SCAN run on Cd2Hg3Zn3Te8 (P-4), Sb substituting for Zn (site 2 of 2), 1 in 6 (remark: doubtful: it includes the strain energy of another functional's geometry) finished: substitution energy = 2.21 eV
r²SCAN run on Ta2MoSi2 (P4/mbm) finished: density of states within about 0.2 eV of the Fermi level = 0.524 states/eV per atom